First-principles data

r²SCAN run on the Σ3 (111)[1-10] symmetric tilt grain boundary (coherent twin) in fcc Ir finished: shortest iridium-iridium distance = 2.71 Å
transition-state theory on r2SCAN-D4//PBE0-D3(BJ) with Lindemann falloff run on gas-phase reaction CH2CHCHCCH2 → CH2CCHCCH + H2 (remark: the same calculation in ωB97M-V missed its lab check on main-group rates) finished: common logarithm of the gas-phase rate coefficient in s⁻¹ at 300 °C, N₂ pressure 100 Pa = -17.0
harmonic transition-state theory on optB88-vdW//rev-vdW-DF2 run on the reaction cyclo[CH2CH2CH2CH2CH2CH2]* → cyclo[CH2CH2CH2CH2CH2CH]* + H* on Al-terminated γ-TiAl(110) (remark: the same calculation in rev-vdW-DF2 missed its lab check on barriers) finished: log10 of the forward rate coefficient in s⁻¹ at 200 °C = -2.7, log10 of the forward rate coefficient in s⁻¹ at 300 °C = -0.1, log10 of the forward rate coefficient in s⁻¹ at 400 °C = 1.7, log₁₀ of the surface reaction probability per collision from the gas phase at 300 °C = -11.2
harmonic transition-state theory on rev-vdW-DF2 run on fragmentation of surface-bound CH₃C into surface-bound CH₃ and a carbon adatom on the (001) face of beta-Mo₂N terminated by molybdenum and nitrogen (remark: this method missed its lab check on barriers) finished: log10 of the forward rate coefficient in s⁻¹ at 200 °C = 6.0, log10 of the forward rate coefficient in s⁻¹ at 300 °C = 7.4, log10 of the forward rate coefficient in s⁻¹ at 400 °C = 8.5, log10(k_rev/s⁻¹) at 300 °C, per site at unit coverages = 4.9
r²SCAN run on amorphous InGaZnO₄ (a-InGaZnO₄), O atom (bonded to 2 In, 1 Ga and 1 Zn; 3.61 Å from the defect) at an O vacancy holding one H (charge +1; as H on metal; the missing O was bonded to 3 In and 1 Ga; nearest metals Ga at 1.9 Å, In at 2.2 Å, In at 2.4 Å, In at 2.6 Å and Ga at 3.6 Å) (remark: such values missed their lab check; a learned potential made the glass) finished: ¹⁷O C_Q = 3.97 MHz, EFG tensor asymmetry = 0.74
r²SCAN run on Cu (No. 225), Ta-H pair (Ta on Cu's site and interstitial H), 1.98 Å pair in a 108-site cell, 4 host atoms common to both first shells, H–Cu coordination number 5 finished: excess relaxation volume of the pair over the two separated defects combined = 0.5 Å3, maximum displacement d_max of the host atoms = 0.10 Å, QTAIM atomic charge q(Ta) = 1.18 e, shortest Ta-Cu interatomic distance = 2.57 Å, off-centre shift of tantalum relative to its lattice site = 0.06 Å, QTAIM atomic charge q(H) = -0.36 e
PBE0-D3(BJ) run on gas-phase reaction InH(NMe2)2 → InH(NMe2) + NMe2 finished: interatomic distance from indium to the nitrogen atom of the leaving ligand in the reactant = 2.018 Å, total Mayer-Wiberg bond order to the leaving ligand = 0.92, relaxed bond force constant k_relaxed for the bond that dissociates = 289 N/m, Σq_Bader over the atoms of the leaving ligand, reactant state = -0.54 e, electronic dissociation energy to frozen fragments = 246 kJ/mol
HSE run on C (Fd-3m), interstitial Cu (remark: a lower state may be missing; less sure for a partly filled d or f shell; the host's gap may be too narrow; this method missed its lab check) finished: charge-state transition level (+1/0) referenced to the VBM = 3.28 eV, charge-state transition level (+1/0) under the CBM = 2.02 eV, charge-state transition level (0/-2) referenced to the VBM = 4.30 eV, charge-state transition level (0/-2) under the CBM = 1.00 eV
harmonic transition-state theory on r2SCAN+rVV10//rev-vdW-DF2 run on the reaction CH2CHCO* → CH2CCO* + H* on Rh(111) (remark: the same calculation in rev-vdW-DF2 missed its lab check on barriers; the slab's lower magnetic state isn't used) finished: log10 of the forward rate coefficient in s⁻¹ at 200 °C = 5.8, log10 of the forward rate coefficient in s⁻¹ at 300 °C = 7.3, log10 of the forward rate coefficient in s⁻¹ at 400 °C = 8.3, log10(k_rev/s⁻¹) at 300 °C, per site at unit coverages = 7.5
transition-state theory on r2SCAN+rVV10 run on clean ruthenium (0001) surface, tricarbonyl(1,3-cyclohexadiene)ruthenium adsorbed on a full inhibitor layer of (dimethylamino)trimethylsilane (bound by SiMe3(NMe2) → SiC5H14N* + ½ H2; 1.9 per nm²), less one molecule per cell,, 1.57 nm² slab cell, gas phase at 10 Pa (remark: not checked against measurements; the inhibitors move aside, over an unknown barrier; with estimated vibrations) finished: lg θeq for molecular adsorption at 250 °C, with no reactions considered = 0.0
a collision-limit estimate on r2SCAN-D4//PBE0-D3(BJ) run on gas-phase reaction ZrCl3(OSiH3) → ZrCl2(OSiH3) + Cl (remark: not checked against measurements) finished: upper limit of log10 k∞ (k∞ in s⁻¹) at 200 °C = -35.8, upper limit of log10 k∞ (k∞ in s⁻¹) at 300 °C = -26.4, upper limit of log10 k∞ (k∞ in s⁻¹) at 400 °C = -19.8
PBE0-D3(BJ) run on gaseous TiF4(SMe2) finished: d_min(Ti-F), central atom to ligand = 1.756 Å, r_max(Ti–F), central atom to ligand = 1.766 Å, Ti-S internuclear separation (center-ligand) = 2.720 Å, IAO partial charge of the central Ti atom = 1.72 e, QTAIM charge on the central Ti = 2.46 e
r2SCAN-D4//ωB97X-D3(BJ) run on gaseous FeOF2⁺, quartet, cation of: difluorooxoiron (remark: the doublet is spin-contaminated, so the true gap may differ much; a ground state's spin is unsure) finished: electronic energy of the S = 1/2 state relative to the S = 3/2 state = 0.71 eV
DD-r2SCAN run on wurtzite GaN, Ca_Ga center, lowest-energy configuration for each charge state (remark: not checked against measurements) finished: minimum eigenvalue of the elastic dipole tensor P(q = -1), electron chemical potential at the VBM (positive for a defect that expands the host) = 13.9 eV, intermediate principal value of the force dipole tensor (elastic dipole, positive for dilation of the crystal) in the -1 charge state, EF at the valence band top = 14.9 eV, maximum principal elastic dipole, charge -1, EF − E_VBM = 0 (positive for expansion) = 14.9 eV
rev-vdW-DF2 run on HCl(ads) → Cl(ads) + H(ads) on Mo(321) with 9.0 Cl atoms per nm² preadsorbed, 1.11 nm² surface supercell (remark: not checked against measurements; the layer rearranges into a higher form than its reference, and a lower one may exist) finished: energy change of the surface reaction, each species adsorbed on its own = -1.27 eV
PBEsol on r2SCAN+rVV10 geometries run on free-standing (011) slab of polar orthorhombic (Pca21) HfO₂ with 8 cation layers, polar c direction, ε∥ = -3% (biaxial), each 35 Å² cell carrying 1 extra OH⁻ on its positive surface and 1 extra H⁺ on its negative surface (remark: not checked against measurements; it may have no barrier to the lower form; sensitive to the arrangement of H; only metastable) finished: vacuum level offset ΔE_vac (positive polar face minus negative polar face) = 0.57 eV
PBE0-D3(BJ)/SMD//B3LYP-D4 run on the aqueous oxidation of the Si-Si bond of SiH(OH)-Si on an edge of a ten-atom cage cut from silicon and capped with H, as on a (100) face (a cluster model of silicon) by HO2⁻, 3 further explicit waters, etchant at 1 mol/L, multistep oxidation (remark: this method missed its lab check) finished: Gibbs free energy barrier at 25 °C (largest rise from the reactants or any preceding minimum) = 44.9 kJ/mol, base-10 logarithm of the per-bond Eyring rate in s⁻¹ at 25 °C and an etchant concentration of 1 mol L⁻¹ = 4.9
scalar-relativistic CCSD(T) run on isolated neutral Ga–Os diatomic system, CM-frame energies, classical scattering off the repulsive wall of the lowest electronic state found (remark: not checked against measurements; less sure, as one determinant describes the pair poorly) finished: cross section for momentum transfer at an energy of 100 eV = 4.54 Å²
RPBE + Boltzmann transport with electron-phonon scattering run on alpha-Ta₂C (remark: the same calculation in r2SCAN missed its lab check on Hall coefficients for a constant mean free path) finished: low-field Hall coefficient R0 for H ∥ a at T = 295 K = -26.8 ×10⁻¹⁰ m³/C, RH (ordinary, B → 0, B ∥ c, T = 295 K, negative if electron-like) = -19.1 ×10⁻¹⁰ m³/C, direction-averaged ordinary low-field Hall coefficient RH at 295 K (negative for electrons) = -24.3 ×10⁻¹⁰ m³/C, phonon-limited Hall mobility at 295 K from direction-averaged transport coefficients = 160 cm2/V·s
r2SCAN + transition-state theory with r2SCAN vibrations run on ZrSi₂ (No. 63), Zr on Si's site paired with one Si vacancy (remark: this method missed its lab check on diffusion in compounds; a lower path may exist) finished: lg D of the migrating defect in the [100] direction (a axis), D in cm² s⁻¹, 300 °C = -21.2
r2SCAN+rVV10 run on clean TiN (100) facet, reaction CF3C2H4SH → C3H4F3S* + H* (by S-H scission, with the H going to the surface's N), 1.16 nm² surface unit cell finished: partial charge of the reacting Ti atom at the transition state from Bader analysis = 1.85 e, partial charge of the reacting N atom at the transition state from Bader analysis = -1.75 e, partial charge of the reacting S atom at the transition state from Bader analysis = -0.36 e, partial charge of the reacting H atom at the transition state from Bader analysis = 0.26 e
RPBE//rev-vdW-DF2 run on cyclo[CH₂CH₂CH₂CH₂CH₂]* → cyclo[CH₂CH₂CH₂CH₂CH]* + H* on Al/Sc-terminated Al₃Sc(111) finished: ETS − E(gas-phase reactant) = 1.63 eV
transition-state theory on r2SCAN+rVV10 run on non-crystalline SiO₂, reaction Si-O + H2O → Si-OH + H-O of one molecule with one Si-O bond, single typical site: bond length 1.63 Å, Si under attack with 4 O neighbors, departing O with 2 Si neighbors and a bond angle of 142° (remark: not checked against measurements; a learned potential made the glass; may be several orders of magnitude too high; rough, as the saddle's unstable mode wasn't resolved; no tunnelling or back reaction) finished: log10 of the first-order rate constant in s⁻¹ at 25 °C for a molecule adjacent to the bond = -17.3, log10 of the number of reactions per bond per second at 25 °C when equilibrated with the gas at 1 bar = -17.4
DFT-LDA run on perovskite CaTiO₃ with 1 substitutional Ca_Ti and 1 V_O in 8 formula units, most favorable arrangement found, cell and ions relaxed, space group P1, referred to pseudo-cubic axes a ≤ b ≤ c (remark: the same calculation in PBEsol on the r2SCAN+rVV10 structure missed its lab check) finished: aa component of the electronic dielectric tensor = 5.43, ε^∞_bb = 5.57, optical permittivity ε∞ along c = 5.51
ωB97M-V//ωB97X-D3(BJ) run on gas-phase DEA with rearrangement of the fragment anion (e⁻ + Ga(O₂CH)₂ → Ga(O₂CH)⁻ + O₂CH) (remark: not checked against measurements) finished: thermochemical threshold at 0 K = 2.26 eV
RPBE run on Σ25(710)[001] symmetric tilt GB in bcc Ta (remark: not checked against measurements) finished: work of separation (W_sep) = 3.75 J/m^2
B2GP-PLYP-D3(BJ)//ωB97X-D3(BJ) run on gaseous SiHFBr, name: bromofluorosilyl radical (remark: not checked against measurements) finished: vertical IP = 9.05 eV, EA_v = 1.29 eV, EA (adiabatic) = 2.11 eV, anion vertical electron detachment energy (VEDE) = 2.81 eV
r2SCAN + Boltzmann transport with a constant mean free path run on Mg₃Co₂Ga₇ (No. 15), r²SCAN geometry, a < c < b setting (remark: this method missed its lab check; the bands' parts of the mean Hall coefficient nearly cancel, so unequal scattering could change even its sign; so anisotropic that a polycrystal's value can lie far from the mean) finished: direction-averaged ordinary low-field Hall coefficient RH at 295 K (negative for electrons) = 1.03 ×10⁻¹⁰ m³/C
r2SCAN+rVV10 with HSE06 band edges run on zinc-blende InP, substitutional Er on the In site, Δμi = 0 for all elements, relative to the elemental phases (remark: the guest's 4f shell is frozen; not checked against measurements) finished: midgap formation energy = -1.33 eV, thermodynamically stable charge state at EF = E_VBM + Eg/2 = 0.00 e
r²SCAN run on TaN (No. 187), free-standing 0.73 nm diameter [10-10] nanowire, 20 atoms per unit cell, composition Ta₁₀N₁₀ finished: fraction of bulk bonds broken in the ideal cut (bond cutoff 2.67 Å) = 32 %, proportion of under-coordinated atoms in the unrelaxed, as-cut geometry = 80 %
rev-vdW-DF2 run on adlayer of CoCp on Co(0001), 0.85 nm² surface supercell (remark: not checked against measurements) finished: average formation energy per adsorbate with respect to solid Co, CH₄ gas and H₂ gas, 1.2 adsorbates/nm² = 5.17 eV, average formation energy per adsorbate with respect to solid Co, CH₄ gas and H₂ gas, 3.5 adsorbates/nm² = 5.25 eV, average formation energy per adsorbate with respect to solid Co, CH₄ gas and H₂ gas, 4.7 adsorbates/nm² = 5.71 eV
r2SCAN+rVV10 run on one sodium atom on an unsupported, defect-free monolayer of 1T-ZrS₂, at the energy maximum along the penetration reaction coordinate finished: distance from the sheet's mid-plane = 0.01 Å, electrons lost by Na according to Bader charge analysis = 0.81 e, nearest-neighbour Na–S distance = 2.64 Å, nearest-neighbour Na–Zr distance = 2.66 Å, sheet distortion energy (E_dist) = 3.21 eV